According to HSE06, Ca2SiGeO6 in Fm-3m has an E_form of -2.58 eV atom⁻¹.
At the SG4 level, the (001) surface of Cu5Zn6 in Immm (11.3 Å film) shows a near-Fermi-level density of states (DOS, window half-width ≈ 0.2 eV) of 0.288 states/eV per atom.
At the r2SCAN+SOC level, a neutral Ti vacancy in Ti2W in P-3m1 (27-atom cell) shows a near-Fermi-level density of states (DOS, window half-width ≈ 0.4 eV) of 1.294 states/eV per atom.
At the optPBE-vdW level, a neutral C vacancy in Ti5Al2CN2 in R-3m (40-atom cell) shows a near-Fermi-level density of states (DOS, window half-width ≈ 0.4 eV) of 0.529 states/eV per atom.
According to PBEsol, BiIn8As9 in P1 (near configuration) (remark: doubtful) has an E(pair) − E(isolated defects) of 0.027 eV.
At the PBEsol level, SnK2Br4 in C2/m shows a B0 of 14 GPa.
At the PBEsol level, the (010) face of Au5Hf in Cmmm (12.0 Å thick) shows a WF of 5.14 eV.
According to PET-OMat-S (machine-learned potential), Hf3ZrTi2Ag6 in Cmm2 has a transverse elastic wave velocity in the polycrystal of 2.165 km/s and a θD from elastic constants of 270.4 K.